We ran DFT (PBEsol) on Mg$_2$MnSe$_3$ (No. 44) (at 4 GPa) and found that its calculated band gap is 1.0 eV.

We ran PBEsol+U on BaAl$_2$V$_2$O$_8$ (No. 147) (on the lattice of BaAl2Zr2O8) and found that its maximum spin magnetic moment on a single atom is 1.125 Bohr magnetons.

We ran CAM-B3LYP+SOC on C$_{12}$H$_{16}$CdN$_2$S$_8$ (No. 12) and found that its calculated minimum vertical band gap is 5.241 eV.

We ran LAK on CoP$_2$O$_6$ (No. 162) (on the lattice of CoAs2O6) and found that its net magnetization is 0.3 μB per atom.

When HfSn$_4$Se$_{10}$ (No. 164) (-0.75% biaxial strain in the (0001) plane) is calculated with DFT-LDA, the calculated band gap is 0.4 eV.

When Y2MnRu2 (Immm) is calculated with DFT (PBEsol), the heat of formation is -0.2 eV/atom.

When Nb2Co3Cu (R-3m) (+2% biaxial strain in the (10-10) plane) is calculated with revTPSS, the mean density of states in a window of roughly ±0.2 eV centred on E$_F$ is 1.441 states/eV per atom.

When PbMg$_2$Se$_2$Te (No. 71) (+2.25% uniaxial strain along [001]) is calculated with mTASK, the electron effective mass is 0.14 mₑ.

When ScCu7O12 (Im-3) is calculated with SevenNet-l3i5 (machine-learned potential), the mean atomic volume is 10 Å3/atom.

We ran PET-OMat-S (machine-learned potential) on ordered Rb$_2$Zr$_{0.5}$Ti$_{0.5}$Bi$_2$ (No. 23) and found that its lowest optical phonon frequency at Γ (imaginary shown as negative) is 26.92 cm⁻¹.

We ran DFT (PBEsol) on Ba4MgIn3 (R-3m) and found that its mean atomic volume is 37 Å3/atom.

When Mg$_2$Pb$_3$S$_3$Se$_2$ (No. 44) (at 2 GPa) is calculated with HSE06 hybrid DFT, the longest center-to-vertex distance in the Se coordination polyhedron is 2.959 Å and the relative volume variation is -3.292 %.

We ran r²SCAN+D3(BJ) on C8H20Cl4Se2Sn (P21/c) (at 0.5 GPa) and found that its directionally averaged hole effective mass (harmonic mean) is 2.778 mₑ.

We ran DFT (PBEsol) on Rb2LiAgBr2Cl2 (Pmm2) and found that its mean atomic volume is 29 Å3/atom.

We ran DFT-LDA on Ag2ClI (P3m1) and found that its heat of formation is -0.4 eV/atom.

We ran r2SCAN meta-GGA on Y$_3$Ni$_4$Sn$_4$ (No. 71) and found that its heat of formation is -0.6 eV/atom.